First-principles data

crystal & symmetry & functional & G [GPa] & Young's modulus (Y) [GPa] & Poisson's ratio (μ) & mass density [g/cm3] & bulk modulus of elasticity [GPa] & universal anisotropy index A^U \\
\hline
Sc$_{2}$MgCu$_{3}$ & No. 164 & r²SCAN & 42.9 & 111 & 0.29 & 5.16 & 89.3 & 0.41 \\
LaScGe & No. 129 & r²SCAN & 38.1 & 95.3 & 0.25 & 5.47 & 63.3 & 0.01 \\
PdGa$_{2}$I$_{8}$ & No. 12 & r2SCAN+rVV10 & 6.0 & 15.2 & 0.26 & 4.88 & 9.5 & 1.3 \\
Hf4NiZn3 & P4/mmm & r²SCAN & 48.4 & 129 & 0.33 & 11.7 & 130 & 1.2 \\